Within r²SCAN+rVV10, NH3 adsorbed on hydroxylated monoclinic ZrO2(-111), with 2.3 terminal OH, 2.3 bridging OH and 2.3 H2O per nm² (coverage 0.75 per nm², intact) is found to have a shortest bond from adsorbate N to surface Zr of 2.40 Å and a largest change in N-H bond length on adsorption of 0.005 Å.